First-principles data

Crystal	Space group	System	Method	Result
Hg3 N4 Nb3 Ta6	P-31m	(0001) surface	GGA-PBEsol	specific surface energy 0.83 J/m^2
LiMg4Zn2AlTe8	I-4m2	(100) surface	r2SCAN meta-GGA	specific surface energy 0.28 J/m^2
As2 Hf1 Mg1	I41/amd	(001) surface	r2SCAN meta-GGA	work function 4.56 eV
(C16H17ONSe)(C16H17O2N)	P1	-	r2SCAN+D4	mean atomic volume 9.0 Å³ per atom
CsPaN2	R-3m	-	r2SCAN+rVV10	ΔEf -1.38 eV atom⁻¹
Cs1 Sc2 Te2 Th1	P-3m1	-	r2SCAN meta-GGA	ΔEf -0.65 eV atom⁻¹
As2 Sc5	Cmcm	-	r2SCAN meta-GGA	ρ 4.34 g/cm3; formation energy ΔEcp relative to the most competing phases 43 meV atom⁻¹; E_coh per atom 4.60 eV atom⁻¹; D(EF) 0.90 per eV per atom
TlGdW2O8	I-4	-	HSE06 hybrid DFT	calculated band-gap energy 3.00 eV
Ga1 Gd2 O7 Ta1	Imma	-	HSE06 hybrid DFT	calculated band-gap energy 4.55 eV
Lu2ScSiC	Cmcm	-	r2SCAN meta-GGA	mean atomic volume 19.1 Å³ per atom
Al1 In1 Rh2	Fm-3m	-	r2SCAN+rVV10	ΔEf -0.76 eV atom⁻¹
B3 La2 Na3 O9	Amm2	-	r2SCAN meta-GGA	ρ 4.09 g/cm3; E_coh per atom 6.11 eV atom⁻¹
O8 Pa3 Tl1	P-3m1	(0001) surface	r2SCAN+rVV10	specific surface energy 0.17 J/m^2
Co1 Cu1 Ga2	P4/mmm	-	r2SCAN meta-GGA	ΔEf -0.09 eV atom⁻¹
LuTi2N2	Immm	-	GGA-PBEsol	mean atomic volume 12.8 Å³ per atom
Li4Ca3Si2N6	C2/m	-	r2SCAN+rVV10	shear modulus 80 GPa; Young's modulus (Y) 193 GPa